| crystal | symmetry | case | functional | remark | result |
|---|---|---|---|---|---|
| tetragonal Ba₂Sc₁₂Pd₁₀CuSb₁₂S₂ | P-4m2 | - | r²SCAN | - | surface energy of the lowest termination of the easiest face 0.27 J/m²; work function of the lowest termination of the easiest face 1.45 eV |
| hexagonal Zn₂Mo₃O₈ | P6₃mc | - | r2SCAN+rVV10 | - | shear modulus 75 GPa; Young's modulus 200 GPa |
| Ca2Ge | Pnma | elements: metals | r²SCAN | another defect is cheaper | energy of the cheapest swap of two unlike atoms 5.07 eV |
| Dy5Mo(BO3)6 | P-1 | - | r²SCAN | 4f moments left out; the magnetic order is undecided | net magnetic moment 0.10 μB/atom |
| rhombohedral Ta₄AsSe₈ | R3m | spin-unpolarized | r2SCAN+D4 | - | volume 26.3 Å³/atom |
| orthorhombic Cu₂Cd₂Zn₂GeS₇ | Imm2 | - | r²SCAN | - | bulk modulus 71 GPa |
| Li2HgIn2S5 | Cm | (010) surface | r²SCAN | - | surface energy 0.50 J/m2 |
| orthorhombic CsCuTe | Cmcm | - | r²SCAN | - | volume 41.1 Å³/atom |